DFT results

Calculations on the gas-phase electron–FeCl2(CO) collision process yielding the FeCl(CO)⁺ fragment ion, a neutral Cl atom and 2 free electrons with CCSD(T)//ωB97X-D3(BJ) (remark: not checked against measurements) yield a thermodynamic energy threshold E_thr at 0 K of 11.74 eV.
Calculations on the polar dissociation of an isolated RuOBr2 molecule to RuBr2⁺ and O⁻ by electron impact with CCSD(T)//ωB97X-D3(BJ) (remark: not checked against measurements; some of this molecule's thresholds have a large triples correction; a ground state's spin is unsure; spin-contaminated) yield a thermodynamic energy threshold E_thr at 0 K of 12.40 eV.
Calculations on the gas-phase dissociative electron attachment e⁻ + WF5(OEt) → WF5⁻ + OEt with B2GP-PLYP-D3(BJ)//ωB97X-D3(BJ) (remark: not checked against measurements; a structure keeps a stray imaginary mode) yield a thermodynamic energy threshold E_thr at 0 K of 1.83 eV.
With PBE0-D3(BJ)//ωB97X-D3(BJ), we obtain for the gas-phase dissociative ionization e⁻ + InMe2I → InMe2 + I⁺ + 2 e⁻ (remark: not checked against measurements) a thermodynamic energy threshold E_thr at 0 K of 13.55 eV.
Calculations on the gas-phase ion-pair formation e⁻ + SiMe2I2 → SiMeI2⁺ + CH3⁻ + e⁻ with ωB97M-V//ωB97X-D3(BJ) (remark: not checked against measurements) yield a thermodynamic energy threshold E_thr at 0 K of 10.70 eV.
With CCSD(T)//ωB97X-D3(BJ), we obtain for the gas-phase dissociative ionization e⁻ + InMe3(C2H4) → InMe3 + C2H4⁺ + 2 e⁻ (remark: not checked against measurements) a thermodynamic energy threshold E_thr at 0 K of 10.74 eV.
Calculations on the polar dissociation of an isolated BOCl2 molecule to BOCl⁺ and Cl⁻ by electron impact with r²SCAN-D4//ωB97X-D3(BJ) (remark: not checked against measurements) yield a thermodynamic energy threshold E_thr at 0 K of 9.98 eV.
Calculations on the Sn⁺ + O⁻ ion-pair channel in gas-phase electron–SnO collisions with CCSD(T)//ωB97X-D3(BJ) (remark: not checked against measurements) yield a thermodynamic energy threshold E_thr at 0 K of 11.22 eV.
With ωB97M-V//ωB97X-D3(BJ), we obtain for dissociative electron capture by gaseous ZrHF2 to give ZrHF + F⁻ (remark: not checked against measurements) a thermodynamic energy threshold E_thr at 0 K of 3.60 eV.
Calculations on the gas-phase ion-pair formation e⁻ + AlMe2(dmp) → AlMe2⁻ + dmp⁺ (rearranged) + e⁻ (dmp: 3-dimethylaminopropyl) with B2GP-PLYP-D3(BJ)//ωB97X-D3(BJ) (remark: not checked against measurements) yield a thermodynamic energy threshold E_thr at 0 K of 8.45 eV.
With PBE0-D3(BJ)//ωB97X-D3(BJ), we obtain for the gas-phase dissociative electron attachment e⁻ + SnHEt2 → SnHEt⁻ + C2H5 (remark: not checked against measurements) a thermodynamic energy threshold E_thr at 0 K of 0.51 eV.
With CCSD(T)//ωB97X-D3(BJ), we obtain for the polar dissociation of an isolated HfHCl3 molecule to HfHCl2⁺ and Cl⁻ by electron impact (remark: not checked against measurements) a thermodynamic energy threshold E_thr at 0 K of 9.45 eV.
Calculations on the gas-phase dissociative ionization e⁻ + RuClBr3 → RuClBr2 + Br⁺ + 2 e⁻ with ωB97M-V//ωB97X-D3(BJ) (remark: not checked against measurements) yield a thermodynamic energy threshold E_thr at 0 K of 13.55 eV.
Calculations on the gas-phase dissociative ionization e⁻ + EtCpH → C7H9⁺ (SMILES C[CH]C1=CC=CC1) + H + 2 e⁻ (parent molecule: 1-ethylcyclopentadiene) with B2GP-PLYP-D3(BJ)//ωB97X-D3(BJ) (remark: this method's mean absolute error is over its lab check's limit) yield a thermodynamic energy threshold E_thr at 0 K of 9.73 eV.
Calculations on the process SrH(g) + e⁻ → Sr⁺(g) + H(g) + 2e⁻ with PBE0-D3(BJ)//ωB97X-D3(BJ) (remark: not checked against measurements) yield a thermodynamic energy threshold E_thr at 0 K of 7.38 eV.
Calculations on the process IBr(g) + e⁻ → I⁺(g) + Br(g) + 2e⁻ with CCSD(T)//ωB97X-D3(BJ) (remark: not checked against measurements) yield a thermodynamic energy threshold E_thr at 0 K of 11.93 eV.
Calculations on the appearance of Cl⁺ from gaseous ZrCl3(NC4H8) under electron impact (co-products: ZrCl2(NC4H8) + 2 e⁻) (ligand: pyrrolidino) with r²SCAN-D4//ωB97X-D3(BJ) (remark: not checked against measurements) yield a thermodynamic energy threshold E_thr at 0 K of 18.06 eV.
With r²SCAN-D4//ωB97X-D3(BJ), we obtain for the process e⁻ + Cr(CO)5 → Cr(CO)4⁻ + CO (DEA, gas phase) (remark: not checked against measurements) a thermodynamic energy threshold E_thr at 0 K of -0.15 eV.
With B2GP-PLYP-D3(BJ)//ωB97X-D3(BJ), we obtain for the gas-phase dissociative electron attachment e⁻ + SiF2(NEtMe) → SiF(NEtMe)⁻ + F (remark: not checked against measurements) a thermodynamic energy threshold E_thr at 0 K of 4.81 eV.
With B2GP-PLYP-D3(BJ)//ωB97X-D3(BJ), we obtain for the gas-phase ion-pair formation e⁻ + Mo(iPr)Cl5 → MoCl5⁻ + iPr⁺ + e⁻ (remark: not checked against measurements) a thermodynamic energy threshold E_thr at 0 K of 4.04 eV.
Calculations on the gas-phase dissociative ionization e⁻ + Ti(tBu)Cl3 → TiCl3 + tBu⁺ + 2 e⁻ with r²SCAN-D4//ωB97X-D3(BJ) (remark: not checked against measurements) yield a thermodynamic energy threshold E_thr at 0 K of 8.76 eV.
With ωB97M-V//ωB97X-D3(BJ), we obtain for the gas-phase DEA channel Sn(allyl) + e⁻ → allyl⁻ + Sn (remark: not checked against measurements; an atom's spin-orbit lowering may be too small) a thermodynamic energy threshold E_thr at 0 K of 1.51 eV.
Calculations on the gas-phase dissociative ionization e⁻ + InH2(OSiMe3) → InH(OSiMe3) + H⁺ + 2 e⁻ with PBE0-D3(BJ)//ωB97X-D3(BJ) (remark: not checked against measurements) yield a thermodynamic energy threshold E_thr at 0 K of 16.42 eV.
Calculations on the gas-phase dissociative ionization e⁻ + Ga(tBu)3 → Ga(tBu)2 + tBu⁺ + 2 e⁻ with ωB97M-V//ωB97X-D3(BJ) (remark: not checked against measurements) yield a thermodynamic energy threshold E_thr at 0 K of 9.18 eV.